Relaxed structures from a DFT study of K on Al's site in ScAl7N8 (Cm)

They can include metastable forms and reference structures, such as a clean host or a free molecule. Learned potentials proposed many of the starting structures, and made any amorphous part.

A periodic cell (Al27KN32Sc4, charge +2, atomic moments summing to 2.9 μB), relaxed in r2SCAN:
64
Lattice="-5.0116 6.3218 5.4805 5.0116 6.3218 -5.4805 -5.0257 6.3218 -5.484" pbc="T T T"
Al 0.037 10.927 -8.235
N -0.667 9.428 -7.44
Al -2.535 9.469 -7.36
Al -2.549 12.586 -7.269
Al -2.667 15.858 -7.287
N -0.667 12.232 -7.058
N -2.927 6.336 -5.494
N -3.026 9.479 -5.479
Sc -0.037 9.527 -5.517
N 2.011 9.518 -5.508
N -3.009 12.639 -5.448
Al -4.994 15.807 -5.413
N -3.072 15.816 -5.426
Al -2.365 7.892 -4.629
Al 2.407 7.917 -4.59
N -0.493 7.823 -4.511
N -5.6 10.939 -4.485
Al -2.489 11.075 -4.527
Al -2.485 14.211 -4.538
N -5.615 14.324 -4.484
N -5.614 17.318 -4.482
N -0.624 11.134 -4.446
Al 0.029 4.766 -2.762
Al -4.964 11.153 -2.756
N -3.086 4.741 -2.73
N 1.91 4.736 -2.742
K -5.016 7.888 -2.717
N -2.636 7.911 -2.733
Al 0.051 7.894 -2.73
N 2.014 7.887 -2.714
N -3.082 11.032 -2.715
Al 0.027 11.096 -2.731
Al -4.976 14.235 -2.741
N -3.079 14.239 -2.726
N -0.648 12.644 -1.955
N -0.539 3.187 -1.877
N -0.565 6.323 -1.929
Al -7.46 12.661 -1.857
Al -2.448 3.158 -1.835
Al -2.433 6.249 -1.803
N -0.433 9.5 -1.795
Al -2.33 9.552 -1.786
N -5.831 9.858 -1.764
N -5.551 12.68 -1.835
Al -2.52 12.651 -1.841
Al 0.071 3.24 -0.079
Sc 0.036 12.595 -0.069
N -3.015 6.32 0.016
Sc -0.032 6.33 0.031
N -2.925 9.487 -0.013
Al -4.985 12.631 -0.002
N -3.064 12.621 -0.003
Al -4.954 6.279 0.147
Sc -4.988 9.504 0.07
N -0.756 1.719 0.573
Al -2.461 7.924 0.947
Al -7.482 11.086 0.941
Al -2.465 11.066 0.944
Al -2.466 4.71 0.955
N -5.611 7.803 0.967
N -5.612 11.175 0.985
N -3.111 4.793 2.739
Al -5.003 7.886 2.739
N -3.103 7.889 2.739

A periodic cell (Al27KN32Sc4, charge -1, atomic moments summing to 0.7 μB), relaxed in r2SCAN with forces of up to 0.20 eV/Å left:
64
Lattice="-5.0116 6.3218 5.4805 5.0116 6.3218 -5.4805 -5.0257 6.3218 -5.484" pbc="T T T"
Al 0.033 10.949 -8.237
N -0.659 9.414 -7.466
Al -2.529 9.468 -7.363
Al -2.536 12.583 -7.284
Al -2.615 15.868 -7.3
N -0.69 12.171 -7.047
N -3.023 9.491 -5.501
Sc -0.04 9.527 -5.534
N 2.01 9.534 -5.523
N -2.999 12.643 -5.448
Al 0.035 12.578 -5.364
Al -4.998 15.826 -5.436
N -3.079 15.819 -5.427
N -0.486 7.835 -4.56
Al -2.385 7.901 -4.562
Al 2.507 7.926 -4.609
Al -2.478 14.219 -4.555
N -5.603 10.949 -4.502
Al -2.492 11.069 -4.531
N -5.621 14.331 -4.512
N -5.616 17.316 -4.489
N -0.627 11.124 -4.427
N 1.921 4.724 -2.766
Al 0.043 4.762 -2.765
Al -4.97 14.239 -2.773
N -3.077 4.756 -2.742
N -2.639 7.932 -2.744
Al -0.025 7.899 -2.748
N 1.982 7.892 -2.723
Al -4.988 11.121 -2.744
N -3.088 11.05 -2.724
Al 0.029 11.098 -2.719
N -3.069 14.252 -2.74
K -5.065 7.857 -2.567
N -0.641 12.654 -1.98
N -0.529 3.193 -1.902
Al -2.415 6.332 -1.863
N -0.528 6.292 -1.919
Al -7.449 12.659 -1.859
N -5.542 12.712 -1.867
Al -2.507 12.653 -1.851
Al -2.433 3.18 -1.842
Al -2.356 9.498 -1.836
N -0.438 9.529 -1.789
N -5.828 9.893 -1.736
Al 0.033 3.162 -0.047
N -3.023 6.326 -0.008
Sc -0.021 6.321 0.019
Sc -5.01 9.538 0.024
N -2.929 9.493 -0.028
N -3.064 12.619 -0.02
N -7.924 12.67 -0.031
Al -4.984 12.651 -0.023
N -0.703 1.676 0.634
Al -2.462 4.722 0.932
N -5.61 7.803 0.943
Al -2.472 7.928 0.92
Al -7.475 11.104 0.922
Al -2.461 11.064 0.92
N -5.608 11.204 0.991
N -3.111 4.805 2.717
Al -5.008 7.893 2.721
N -3.103 7.89 2.721
Sc -4.995 6.342 5.433

A periodic cell (Al27KN32Sc4, charge +1, atomic moments summing to 2.1 μB), relaxed in r2SCAN with forces of up to 0.30 eV/Å left:
64
Lattice="-5.0116 6.3218 5.4805 5.0116 6.3218 -5.4805 -5.0257 6.3218 -5.484" pbc="T T T"
Al 0.029 10.938 -8.23
N -0.667 9.421 -7.442
Al -2.535 9.466 -7.354
Al -2.521 12.58 -7.268
Al -2.616 15.858 -7.286
N -0.656 12.23 -7.067
N -2.93 6.34 -5.49
N -3.029 9.481 -5.475
Sc -0.038 9.531 -5.52
N 2.014 9.523 -5.512
N -3.005 12.639 -5.448
Al -4.997 15.805 -5.419
N -3.076 15.813 -5.428
Al -2.36 7.894 -4.616
Al 2.421 7.922 -4.591
N -0.488 7.832 -4.513
N -5.605 10.959 -4.492
Al -2.49 11.079 -4.522
Al -2.486 14.211 -4.541
N -5.625 14.324 -4.487
N -5.618 17.312 -4.485
N -0.626 11.127 -4.432
Al 0.029 4.766 -2.76
N -3.087 4.742 -2.733
N 1.911 4.731 -2.741
K -5.021 7.875 -2.718
N -2.633 7.912 -2.734
Al 0.063 7.894 -2.728
N 2.018 7.884 -2.714
N -3.088 11.033 -2.713
Al -4.98 11.136 -2.745
Al 0.028 11.089 -2.723
Al -4.977 14.234 -2.748
N -3.078 14.238 -2.727
N -0.646 12.641 -1.953
N -0.54 3.184 -1.881
N -0.563 6.321 -1.929
Al -2.449 3.162 -1.841
Al -2.433 6.259 -1.809
Al -2.343 9.542 -1.788
N -0.444 9.499 -1.794
N -5.805 9.847 -1.759
Al -2.521 12.646 -1.844
Al -7.456 12.657 -1.849
N -5.55 12.693 -1.834
Al 0.059 3.243 -0.071
Sc 0.028 12.602 -0.063
N -3.026 6.322 0.013
Sc -0.026 6.337 0.025
N -2.93 9.483 -0.01
Al -4.987 12.638 -0.001
N -3.06 12.62 -0.003
Al -4.974 6.27 0.13
Sc -5.005 9.514 0.054
N -0.75 1.721 0.575
Al -2.471 7.92 0.95
Al -7.479 11.085 0.937
Al -2.47 11.058 0.943
Al -2.467 4.719 0.953
N -5.615 7.8 0.966
N -5.613 11.19 0.994
N -3.107 4.791 2.742
Al -5.008 7.884 2.733
N -3.108 7.885 2.745

A periodic cell (Al55KN64Sc8, charge -2), relaxed in r2SCAN:
128
Lattice="-10.0372 -6.3218 -0.0035 10.0372 -6.3218 0.0035 0.0141 -6.3218 10.9645" pbc="T T T"
N -2.923 -9.472 0.017
Al 0.044 -9.498 0.025
Sc 5.011 -9.447 0.022
N -2.46 -6.322 0.017
Sc -0.147 -6.322 0.006
N 2.014 -6.322 0.005
Al 5.034 -6.322 0.042
N 6.99 -6.322 0.027
N -2.923 -3.172 0.018
Sc 5.011 -3.196 0.022
Al 0.044 -3.146 0.025
Al -2.463 -11.052 0.949
Al 2.529 -7.883 0.94
Al 2.529 -4.76 0.94
N -0.579 -10.994 0.989
Al 2.533 -11.032 0.97
N -0.489 -8.059 1.042
Al -7.504 -7.934 0.966
Al -2.358 -7.933 0.966
Al 7.574 -7.914 0.952
N 4.418 -7.772 1.009
N 4.418 -4.871 1.009
Al -2.358 -4.712 0.966
N -0.489 -4.585 1.042
N -0.579 -1.649 0.989
N -5.742 -8.169 1.192
N -5.743 -4.474 1.193
Al -5.003 -11.073 2.762
N -3.083 -11.072 2.76
Al 0.006 -11.051 2.764
N 1.888 -11.056 2.789
Al 5.053 -11.04 2.785
Al -10.031 -7.914 2.76
N -8.149 -7.91 2.785
Al -4.985 -7.924 2.782
N -3.061 -7.881 2.76
Al 0.078 -7.933 2.777
N 1.976 -7.923 2.786
Al 5.034 -7.892 2.766
N 6.955 -7.894 2.764
N -3.061 -4.763 2.759
Al 0.078 -4.711 2.778
N 1.976 -4.721 2.786
N -5.639 -6.322 3.539
Al 2.506 -12.644 3.633
Al -2.51 -9.478 3.645
N -0.633 -9.484 3.561
Al 7.528 -9.488 3.648
N 4.419 -6.322 3.587
N -0.633 -3.16 3.561
Al -2.47 -12.644 3.67
N -0.559 -12.644 3.676
Al -7.434 -9.463 3.66
N -5.521 -9.492 3.723
Al 2.604 -9.503 3.663
N 4.517 -9.473 3.726
Al -2.421 -6.322 3.659
N -0.497 -6.322 3.676
Al 2.54 -6.322 3.66
Sc -5.053 -12.644 5.544
N -2.968 -12.644 5.497
Al 0.038 -12.644 5.508
N 1.991 -12.644 5.5
N -7.977 -9.47 5.479
Al -4.958 -9.452 5.508
N -3.011 -9.472 5.507
Sc -0.001 -9.478 5.485
N 2.06 -9.496 5.482
Al 5.08 -9.514 5.511
N 7.027 -9.493 5.51
Sc 10.036 -9.488 5.488
Sc -5.013 -6.322 5.469
N -2.943 -6.322 5.484
Al 0.052 -6.322 5.526
N 2.007 -6.322 5.516
Al -2.462 -14.21 6.433
Al 2.568 -14.237 6.425
Al -2.462 -11.077 6.433
Al 2.568 -11.051 6.425
Al 7.575 -11.083 6.441
Al -7.469 -11.029 6.432
N -5.6 -10.893 6.405
N 4.438 -8.072 6.408
Al -2.462 -7.883 6.437
Al 2.568 -7.937 6.435
N -0.579 -14.135 6.46
N -0.579 -11.153 6.459
N 4.452 -10.992 6.478
N -5.585 -7.974 6.474
N -0.587 -7.803 6.475
N -0.587 -4.841 6.475
N -3.069 -14.23 8.244
Al 0.072 -14.217 8.211
N 1.968 -14.218 8.228
N -3.069 -11.057 8.244
Al 0.072 -11.071 8.211
N 1.968 -11.07 8.227
N -8.14 -11.049 8.219
Al -5.003 -11.036 8.154
Al 5.042 -11.044 8.246
Al -4.995 -7.921 8.242
N -3.078 -7.917 8.249
Al 0.018 -7.892 8.234
N 1.897 -7.917 8.222
Al 5.034 -7.93 8.157
Al 0.018 -4.752 8.234
N 6.959 -11.049 8.253
N -5.686 -12.644 8.644
N -0.525 -12.644 8.948
N -5.643 -9.495 9.014
N 4.394 -9.471 9.018
N -0.629 -6.322 9.039
N -0.527 -15.795 9.141
Al 2.517 -15.815 9.123
Al -7.456 -12.644 9.055
Al -2.394 -12.644 9.105
Al 7.526 -12.644 9.144
N -0.527 -9.492 9.142
Al 2.517 -9.473 9.123
Al -2.438 -15.791 9.152
Al 2.558 -12.644 9.162
N 4.492 -12.644 9.157
Al -2.438 -9.497 9.153
N -7.892 -12.644 10.947
K -4.898 -12.643 10.919
N 1.966 -15.793 10.954
Sc -9.971 -12.644 10.954
N 1.966 -9.494 10.954

A periodic cell (Al55KN64Sc8, charge -1, atomic moments summing to 0.7 μB), relaxed in r2SCAN:
128
Lattice="-10.0372 -6.3218 -0.0035 10.0372 -6.3218 0.0035 0.0141 -6.3218 10.9645" pbc="T T T"
N -2.929 -9.473 0.012
Al 0.039 -9.496 0.023
Sc 5.012 -9.448 0.024
N -2.5 -6.322 0.012
Sc -0.151 -6.322 0.008
Al 5.031 -6.322 0.036
N 6.988 -6.322 0.021
N -2.929 -3.171 0.012
Sc 5.012 -3.197 0.024
Al 0.039 -3.148 0.023
Al -2.467 -11.052 0.944
Al 2.519 -7.882 0.931
Al 7.571 -7.913 0.947
Al 2.519 -4.763 0.932
N -0.583 -10.994 0.983
Al 2.541 -11.033 0.963
N -0.502 -8.056 1.033
Al -7.497 -7.933 0.96
Al -2.376 -7.93 0.965
N 4.409 -7.777 0.997
N 4.409 -4.868 0.997
Al -2.376 -4.714 0.965
N -0.502 -4.588 1.033
N -0.583 -1.65 0.983
N -5.72 -8.124 1.168
N -5.719 -4.523 1.165
Al 5.031 -7.892 2.748
Al 5.031 -4.752 2.749
N -3.088 -11.075 2.754
Al 0.007 -11.051 2.756
N 1.893 -11.058 2.774
Al 5.054 -11.051 2.778
N -8.145 -7.908 2.771
Al -4.983 -7.914 2.776
N -3.066 -7.884 2.761
Al 0.065 -7.934 2.77
N 1.964 -7.924 2.773
N 6.949 -7.891 2.757
N -3.066 -4.76 2.761
Al 0.065 -4.71 2.77
N 1.964 -4.72 2.773
Al 0.007 -1.593 2.756
N -5.641 -6.322 3.546
Al 2.506 -12.644 3.628
Al -7.443 -9.465 3.647
Al -2.515 -9.481 3.639
N -0.638 -9.488 3.555
Al 2.594 -9.501 3.65
Al 7.522 -9.484 3.642
Al 2.522 -6.322 3.641
N 4.403 -6.322 3.559
N -0.638 -3.156 3.556
Al -2.461 -12.644 3.656
N -0.552 -12.643 3.669
N -5.53 -9.498 3.71
N 4.508 -9.468 3.713
Al -2.43 -6.322 3.655
N -0.508 -6.322 3.666
N -2.964 -12.643 5.487
Al 0.041 -12.644 5.5
N 1.994 -12.644 5.495
Sc 5.014 -12.643 5.478
N -7.98 -9.47 5.468
Al -4.967 -9.462 5.496
N -3.023 -9.484 5.505
Sc -0.008 -9.48 5.476
N 2.057 -9.496 5.471
Al 5.07 -9.504 5.498
N 7.013 -9.481 5.509
Sc 10.03 -9.485 5.479
N -2.954 -6.322 5.481
Al 0.029 -6.322 5.511
N 1.986 -6.322 5.499
Sc 4.999 -6.322 5.488
Al -2.454 -14.206 6.422
Al 2.564 -14.238 6.418
Al -2.454 -11.081 6.422
Al 7.563 -11.08 6.433
Al -7.501 -11.033 6.405
Al 2.564 -11.05 6.418
N -5.622 -10.932 6.405
N 4.416 -8.034 6.408
Al -2.474 -7.885 6.43
Al 2.537 -7.933 6.407
N -0.578 -14.132 6.456
N -0.578 -11.155 6.456
N 4.448 -10.974 6.476
N -5.589 -7.991 6.472
N -0.598 -7.805 6.466
N -0.598 -4.838 6.465
Al -4.97 -10.965 8.121
Al 5.067 -8.001 8.123
N -3.076 -14.225 8.242
Al 0.073 -14.217 8.206
N 1.966 -14.219 8.222
N -8.147 -11.051 8.201
N -3.075 -11.062 8.242
Al 0.073 -11.071 8.206
N 1.966 -11.068 8.222
Al 5.039 -11.05 8.243
Al -4.998 -7.915 8.239
N -3.081 -7.919 8.247
Al -0.001 -7.897 8.222
N 1.891 -7.915 8.204
Al -0.001 -4.747 8.223
N 6.956 -11.046 8.25
N -5.715 -12.643 8.568
N -0.524 -12.644 8.947
Al -7.56 -12.644 9.045
N -5.649 -9.499 9.014
N 4.389 -9.466 9.018
N -0.624 -6.322 9.034
N -0.527 -15.793 9.136
Al 2.507 -15.812 9.117
Al -2.381 -12.644 9.106
Al 7.524 -12.644 9.141
N -0.527 -9.494 9.136
Al 2.507 -9.476 9.118
Al -2.435 -15.796 9.155
Al 2.551 -12.644 9.156
N 4.486 -12.643 9.152
Al -2.435 -9.491 9.155
K -4.947 -12.647 10.78
N 1.967 -15.799 10.948
N -7.884 -12.645 10.92
N 1.968 -9.489 10.949
Sc -9.983 -12.644 10.956
N 2.02 -12.644 10.959

A periodic cell (Al27KN32Sc4, charge -2), relaxed in HSE06:
64
Lattice="-5.0116 6.3218 5.4805 5.0116 6.3218 -5.4805 -5.0257 6.3218 -5.484" pbc="T T T"
Al 0.018 11.034 -8.158
N -0.656 9.451 -7.414
Al -2.53 9.476 -7.33
Al -2.48 12.643 -7.3
N -0.565 12.643 -7.287
Al -2.53 15.81 -7.33
N 2.555 6.321 -5.479
Al -4.969 9.45 -5.467
N 2.056 9.437 -5.466
N -3.066 9.505 -5.493
Sc -0.031 9.476 -5.458
N -2.996 12.643 -5.478
Al -4.969 15.836 -5.467
N -3.065 15.78 -5.493
Sc -5.064 12.643 -5.432
N -5.622 10.906 -4.584
Al -2.472 11.069 -4.554
Al -2.473 14.216 -4.554
N -5.622 14.379 -4.584
Al -2.54 7.915 -4.504
Al 2.661 7.919 -4.519
N -0.599 11.177 -4.533
N -5.499 8.016 -4.434
N -5.5 17.27 -4.434
N -0.77 8.157 -4.265
Al -5.031 11.038 -2.826
Al 0.022 11.062 -2.779
Al -5.031 14.247 -2.826
Al 0.003 4.704 -2.674
N 1.935 4.758 -2.73
Al -4.993 7.93 -2.677
Al 0.003 7.938 -2.674
N 1.935 7.883 -2.73
N -3.087 11.055 -2.736
N -3.088 14.231 -2.736
N -3.117 4.727 -2.645
N -3.117 7.914 -2.645
N -5.716 12.643 -2.315
N -0.542 12.643 -2.027
N -0.607 6.321 -1.9
N -5.668 9.512 -1.934
Al -7.505 12.643 -1.901
Al -2.408 12.643 -1.876
Al -2.441 3.142 -1.812
N -0.535 3.094 -1.766
Al -2.5 6.321 -1.823
Al -2.441 9.499 -1.812
N -0.535 9.548 -1.766
Al -4.982 6.321 0.02
N -3.024 6.321 0.032
Sc -5.043 9.487 0.023
N -2.956 9.527 0.014
N -7.977 12.643 -0.016
K -4.919 12.643 -0.03
Sc -0.122 12.643 -0.017
Al -2.462 4.698 0.935
N -5.611 7.787 0.948
Al -2.463 7.943 0.935
Al -7.551 11.049 0.977
Al -2.351 11.044 0.961
N -5.781 10.807 1.214
N -3.112 4.71 2.719
Al -4.99 7.901 2.702
N -3.112 7.931 2.719

A periodic cell (Al27KN32Sc4, charge -1, net moment 1 μB), relaxed in HSE06:
64
Lattice="-5.0116 6.3218 5.4805 5.0116 6.3218 -5.4805 -5.0257 6.3218 -5.484" pbc="T T T"
Al 0.021 11.039 -8.152
N -0.654 9.451 -7.395
Al -2.534 9.485 -7.316
Al -2.47 12.642 -7.299
N -0.559 12.642 -7.281
Al -2.534 15.8 -7.317
N 2.534 6.322 -5.464
Sc 4.876 6.32 -5.462
N 2.064 9.446 -5.462
Al -4.973 9.463 -5.458
N -3.068 9.51 -5.477
N -2.982 12.642 -5.473
Al -4.973 15.822 -5.459
N -3.068 15.774 -5.477
Sc -0.022 9.485 -5.441
N -5.628 10.948 -4.559
N -5.628 14.337 -4.558
Al -2.527 7.919 -4.498
Al 2.648 7.922 -4.508
Al -2.466 11.074 -4.546
N -0.599 11.176 -4.51
Al -2.466 14.211 -4.546
N -5.509 8.033 -4.426
N -5.509 17.251 -4.425
N -0.742 8.113 -4.299
Al -4.988 10.957 -2.84
Al 0.02 11.053 -2.762
Al -4.987 14.327 -2.84
Al 0.007 4.717 -2.691
N 1.937 4.757 -2.721
Al -4.991 7.925 -2.672
Al 0.007 7.924 -2.691
N 1.936 7.884 -2.72
N -3.087 11.063 -2.715
N -3.086 14.221 -2.715
N -3.114 4.723 -2.649
N -3.114 7.918 -2.649
N -5.752 12.643 -2.372
N -0.516 12.643 -1.998
N -0.616 6.32 -1.912
N -5.666 9.512 -1.914
Al -7.633 12.643 -1.881
Al -2.379 12.642 -1.856
N -0.528 3.111 -1.763
Al -2.432 3.152 -1.802
Al -2.506 6.321 -1.826
Al -2.433 9.489 -1.801
N -0.529 9.53 -1.763
K -4.95 12.642 -0.166
Al -4.988 6.32 0.032
N -3.034 6.32 0.031
Sc -0.014 6.321 0.008
Sc -5.033 9.478 0.04
N -2.947 9.517 0.019
N -7.975 12.643 -0.014
Al -2.478 4.706 0.931
Al -2.478 7.935 0.93
N -5.611 7.787 0.97
Al -7.539 11.044 0.983
Al -2.363 11.042 0.971
N -5.754 10.849 1.182
N -3.107 4.711 2.726
Al -4.991 7.91 2.718
N -3.106 7.93 2.725

A periodic cell (Al27KN32Sc4, charge +2, net moment 4 μB), relaxed in HSE06:
64
Lattice="-5.0116 6.3218 5.4805 5.0116 6.3218 -5.4805 -5.0257 6.3218 -5.484" pbc="T T T"
Al -0.005 11.059 -8.167
N -0.663 9.466 -7.411
Al -2.543 9.468 -7.32
Al -2.47 12.643 -7.293
N -0.568 12.643 -7.281
Al -2.543 15.818 -7.32
N 2.435 6.321 -5.474
N 2.043 9.447 -5.469
Al -4.998 9.47 -5.477
N -3.081 9.5 -5.479
Sc -0.006 9.542 -5.503
N -3.013 12.643 -5.485
Al -4.998 15.815 -5.478
N -3.082 15.785 -5.479
N -5.647 10.935 -4.558
Al -2.497 11.084 -4.563
Al -2.497 14.202 -4.563
N -5.647 14.351 -4.558
Al -2.626 7.939 -4.486
N -5.521 7.984 -4.476
Al 2.65 7.979 -4.486
N -0.618 11.161 -4.51
N -5.521 17.302 -4.476
N -0.782 8.136 -4.241
Al -4.989 10.954 -2.846
Al 0.008 11.061 -2.76
Al -4.989 14.332 -2.846
N -3.137 4.721 -2.661
N 1.936 4.756 -2.729
Al -5.016 7.905 -2.687
N -3.137 7.921 -2.661
N 1.936 7.886 -2.729
N -3.097 11.055 -2.73
N -3.097 14.231 -2.73
Al 0.045 4.727 -2.605
Al 0.045 7.915 -2.605
N -5.708 12.643 -2.322
N -0.569 12.643 -1.955
N -0.628 6.321 -1.932
N -5.674 9.498 -1.931
Al -7.582 12.643 -1.909
Al -2.426 12.643 -1.939
N -0.551 3.125 -1.8
Al -2.457 3.15 -1.812
Al -2.533 6.321 -1.826
Al -2.457 9.492 -1.813
N -0.551 9.516 -1.801
Al -4.999 6.321 0.031
N -3.047 6.321 0.026
Sc -0.048 6.321 0.023
Sc -5.018 9.421 -0.022
N -2.969 9.517 0.012
Sc -10.013 12.643 -0.017
N -7.889 12.643 -0.005
K -4.989 12.642 -0.037
Al -2.494 4.719 0.936
Al -2.494 7.923 0.936
N -5.63 7.803 0.971
Al -7.638 11.025 0.994
Al -2.361 10.985 0.995
N -5.794 10.826 1.239
N -3.121 4.727 2.734
Al -5.004 7.902 2.72
N -3.121 7.915 2.734

A periodic cell (Al27KN32Sc4, charge +1, net moment 3 μB), relaxed in HSE06 with forces of up to 0.25 eV/Å left:
64
Lattice="-5.0116 6.3218 5.4805 5.0116 6.3218 -5.4805 -5.0257 6.3218 -5.484" pbc="T T T"
Al 0.015 11.045 -8.16
N -0.642 9.451 -7.397
Al -2.524 9.478 -7.327
Al -2.453 12.643 -7.307
N -0.551 12.643 -7.286
Al -2.524 15.808 -7.327
N 2.497 6.321 -5.475
N 2.063 9.44 -5.468
Al -4.979 9.479 -5.472
N -3.063 9.509 -5.485
Sc 0.016 9.525 -5.494
N -2.988 12.643 -5.492
Al -4.979 15.806 -5.472
N -3.063 15.776 -5.485
N -5.628 10.953 -4.559
Al -2.475 11.086 -4.56
Al -2.475 14.199 -4.56
N -5.628 14.332 -4.559
Al -2.661 7.921 -4.497
Al 2.676 7.92 -4.523
N -0.595 11.151 -4.529
N -5.481 8.034 -4.447
N -5.481 17.252 -4.447
N -0.805 8.129 -4.237
Al -4.972 10.964 -2.844
Al 0.034 11.065 -2.774
Al -4.972 14.321 -2.844
N 1.948 4.756 -2.74
Al -4.997 7.918 -2.68
N 1.948 7.885 -2.74
N -3.078 11.061 -2.73
N -3.078 14.224 -2.73
N -3.117 4.718 -2.648
Al 0.057 4.724 -2.614
N -3.117 7.923 -2.648
Al 0.057 7.917 -2.614
N -5.716 12.643 -2.314
N -0.524 12.643 -2.018
N -0.612 6.321 -1.938
N -5.654 9.512 -1.916
Al -7.609 12.643 -1.891
Al -2.392 12.643 -1.87
Al -2.44 3.142 -1.81
N -0.531 3.122 -1.803
Al -2.517 6.321 -1.822
Al -2.44 9.5 -1.811
N -0.531 9.519 -1.803
Al -4.982 6.321 0.024
N -3.031 6.321 0.029
Sc -0.021 6.321 0.009
Sc -4.996 9.438 -0.013
N -2.948 9.524 0.013
N -7.951 12.643 -0.008
K -4.997 12.643 -0.032
Sc -0.159 12.643 -0.011
Al -2.475 4.709 0.931
Al -2.475 7.932 0.931
N -5.607 7.812 0.952
Al -7.673 11.043 0.983
Al -2.335 11.044 0.958
N -5.816 10.834 1.243
N -3.097 4.717 2.726
Al -4.978 7.898 2.706
N -3.097 7.925 2.726

A periodic cell (Al27KN32Sc4, charge -2), relaxed in DD-RSH-CAM:
64
Lattice="-5.0116 6.3218 5.4805 5.0116 6.3218 -5.4805 -5.0257 6.3218 -5.484" pbc="T T T"
Al 0.018 11.031 -8.161
N -0.657 9.451 -7.413
Al -2.531 9.476 -7.33
Al -2.478 12.643 -7.301
N -0.564 12.643 -7.288
Al -2.531 15.809 -7.33
N 2.562 6.32 -5.479
N 2.056 9.437 -5.466
Al -4.969 9.451 -5.465
N -3.066 9.507 -5.492
Sc -0.031 9.479 -5.457
N -2.994 12.643 -5.479
Al -4.969 15.834 -5.464
N -3.066 15.779 -5.492
Sc -5.063 12.643 -5.435
N -5.621 10.907 -4.584
Al -2.471 11.071 -4.553
Al -2.471 14.214 -4.553
N -5.621 14.378 -4.584
Al -2.536 7.916 -4.502
Al 2.664 7.919 -4.52
N -0.599 11.178 -4.531
N -5.501 8.019 -4.434
N -5.501 17.267 -4.434
N -0.771 8.159 -4.263
Al -5.033 11.038 -2.827
Al 0.023 11.064 -2.778
Al -5.033 14.247 -2.827
Al -0.001 4.704 -2.676
N 1.933 4.758 -2.73
Al -4.993 7.932 -2.68
Al 0 7.938 -2.676
N 1.934 7.884 -2.73
N -3.088 11.055 -2.736
N -3.088 14.23 -2.736
N -3.12 4.727 -2.645
N -3.12 7.915 -2.645
N -5.718 12.643 -2.319
N -0.542 12.642 -2.027
N -0.611 6.321 -1.901
N -5.669 9.513 -1.933
Al -7.504 12.642 -1.904
Al -2.404 12.643 -1.875
Al -2.439 3.142 -1.811
N -0.535 3.093 -1.764
Al -2.504 6.321 -1.823
Al -2.439 9.5 -1.811
N -0.534 9.549 -1.764
Al -4.985 6.321 0.023
N -3.025 6.321 0.032
Sc -5.042 9.485 0.023
N -2.956 9.526 0.014
N -7.978 12.643 -0.015
K -4.918 12.643 -0.031
Sc -0.123 12.643 -0.015
Al -2.46 4.698 0.935
N -5.611 7.786 0.949
Al -2.46 7.944 0.935
Al -7.547 11.047 0.979
Al -2.348 11.044 0.961
N -5.782 10.805 1.216
N -3.113 4.709 2.718
Al -4.989 7.899 2.703
N -3.113 7.932 2.718

A periodic cell (Al27KN32Sc4, charge -1, net moment 1 μB), relaxed in DD-RSH-CAM with forces of up to 0.11 eV/Å left:
64
Lattice="-5.0116 6.3218 5.4805 5.0116 6.3218 -5.4805 -5.0257 6.3218 -5.484" pbc="T T T"
Al 0.02 11.038 -8.156
N -0.655 9.451 -7.395
Al -2.535 9.485 -7.318
Al -2.469 12.642 -7.301
N -0.56 12.643 -7.281
Al -2.535 15.8 -7.318
N 2.539 6.322 -5.465
Sc 4.872 6.32 -5.462
N 2.064 9.447 -5.462
Al -4.975 9.465 -5.456
N -3.069 9.512 -5.478
N -2.98 12.642 -5.474
Al -4.975 15.819 -5.456
N -3.069 15.773 -5.478
Sc -0.022 9.489 -5.44
N -5.627 10.951 -4.558
N -5.627 14.334 -4.558
Al -2.524 7.922 -4.495
Al 2.65 7.923 -4.51
Al -2.464 11.075 -4.547
N -0.599 11.178 -4.509
Al -2.464 14.209 -4.547
N -5.511 8.035 -4.427
N -5.51 17.249 -4.427
N -0.744 8.118 -4.297
Al -4.988 10.955 -2.843
Al 0.021 11.056 -2.762
Al -4.988 14.33 -2.843
Al 0.004 4.716 -2.693
N 1.935 4.756 -2.723
Al -4.992 7.926 -2.676
Al 0.003 7.925 -2.693
N 1.935 7.884 -2.721
N -3.087 11.064 -2.715
N -3.087 14.221 -2.715
N -3.117 4.723 -2.648
N -3.117 7.919 -2.648
N -5.753 12.643 -2.366
N -0.517 12.643 -2
N -0.618 6.32 -1.914
N -5.667 9.512 -1.914
Al -7.636 12.643 -1.879
Al -2.376 12.642 -1.855
N -0.528 3.109 -1.761
Al -2.429 3.152 -1.801
Al -2.508 6.321 -1.826
Al -2.43 9.489 -1.801
N -0.528 9.532 -1.761
K -4.948 12.642 -0.164
Al -4.99 6.32 0.033
N -3.034 6.32 0.031
Sc -0.012 6.321 0.003
Sc -5.033 9.475 0.041
N -2.948 9.517 0.019
N -7.976 12.643 -0.01
Al -2.475 4.705 0.931
Al -2.474 7.936 0.93
N -5.611 7.785 0.972
Al -7.536 11.042 0.985
Al -2.36 11.042 0.969
N -5.755 10.845 1.184
N -3.106 4.713 2.725
Al -4.99 7.908 2.718
N -3.105 7.929 2.725
